First-principles data

r2SCAN gives the (100) surface of monoclinic CoFeSi4 (space group C2/m) (12.3 Å thick) (remark: doubtful: it includes the strain energy of another functional's geometry) a surface energy γ of 1.58 J/m^2. PBE predicts that the (001) surface of orthorhombic strontium diiodide (space group Pnma) (12.8 Å thick) has a surface energy γ of 0.22 J/m^2.